First-principles data

crystal	symmetry	case	theory	mean atomic volume [Å^3/atom]
Ti2TaMoSi4	Pmm2	+0.75% biaxial strain in the (001) plane	GGA-PBEsol	15